## rorisite (CaFCl), -3% biaxial strain in the (001) plane
DFT (PBEsol) results
minimum optical phonon frequency ω<sub>min</sub> at the Γ point (imaginary modes negative): 141.8 cm⁻¹
lattice thermal conductivity at room temperature, averaged over x, y and z: 5.062 W/m·K
lattice contribution to the thermal conductivity normal to the c axis at room temperature: 6.342 W/m·K
lattice thermal conductivity κ<sub>L</sub> along c at room temperature: 2.501 W/m·K
directionally averaged lattice thermal conductivity at room temperature without isotope scattering: 5.143 W/m·K

## fluorite-type NbH2 [Fm-3m], -1.2% uniaxial strain along [001]
r2SCAN meta-GGA results
minimum optical phonon frequency ω<sub>min</sub> at the Γ point (imaginary modes negative): 1057 cm⁻¹
phonon-limited basal-plane resistivity at room temperature: 12.79 μΩ·cm
c-axis electron-phonon resistivity at room temperature: 14.08 μΩ·cm
λ: 0.460
mean free path of electrons at room temperature: 6.676 nm

## MgCd3Ag4 [Im-3m]
DFT (PBEsol) results
B<sub>0</sub>: 92 GPa

## NbZrC<sub>2</sub> [Pmmn, no. 59], 2 + 2 superlattice
MACE-MPA-0 (machine-learned potential) results
B<sub>0</sub>: 297 GPa

## hcp hafnium metal, +4.5% shear strain between [0001] and [11-20]
PET-OMAD-S (machine-learned potential) results
remark: without LO-TO splitting
highest optical phonon frequency at Γ: 118 cm⁻¹

## CsCl-type AuLu, +1.5% biaxial strain in the (001) plane
CHGNet 0.3.0 (machine-learned potential) results
minimum optical phonon frequency ω<sub>min</sub> at the Γ point (imaginary modes negative): 44.82 cm⁻¹

## L21 AlNi<sub>2</sub>Hf
DFT-LDA results
average volume per atom: 13.3 Å³/atom

## Sn<sub>3</sub>Ag [P-6m2, no. 187]
DFT (PBE) results
DOS within ~0.2 eV of E<sub>F</sub>: 0.454 states/eV per atom

## ordered Mg<sub>0.5</sub>Hg<sub>0.5</sub>S [P-4m2, no. 115]
r2SCAN meta-GGA results
minimum optical phonon frequency ω<sub>min</sub> at the Γ point (imaginary modes negative): 51.85 cm⁻¹

## CoZrP [F-43m, no. 216]
HSEsol results
calculated minimum direct band gap: 2.895 eV

## ordered Mg<sub>0.5</sub>Zn<sub>0.5</sub>O [P-6m2, no. 187], -2% biaxial strain in the (0001) plane
rigid-ion Morse (force field) results
ΔE vs. the undeformed cell: 8.612 meV/atom
mean in-plane normal stress in the tension-positive convention: -6.620 GPa

## rock-salt TiN [Fm-3m], at 3 GPa
r2SCAN meta-GGA results
DOS within ~0.2 eV of E<sub>F</sub>: 0.404 states/eV per atom
mean Fermi speed: 7.348 10⁵ m/s
Drude plasma energy ħω_p averaged over directions: 7.931 eV
directionally averaged resistivity–mean free path product: 5.967 10⁻¹⁶ Ω m²
expt.: TiN (Fm-3m) at ambient pressure: plasma energy = 7 eV